DFT results

r2SCAN+rVV10 gives CuKSe [#14] a net spin moment of 0.00 μ_B/atom.

r2SCAN+D4 predicts that Br4P2S2 [#1] has a net spin moment of 0.00 μ_B/atom.

r2SCAN+rVV10 predicts that Cu3TaTe2Se2 [Cmm2] has a net spin moment of 0.00 μ_B/atom.

HSE06 hybrid DFT predicts that B2HLiO5Zn [#1] has a net spin moment of 0.00 μ_B/atom.